First-principles data

Compound & Space group & Functional & Volume per atom [A^3/atom] \\
\hline
rhombohedral USOCl2 & R3m, #160 & HSE06+D3(BJ) & 23.2 \\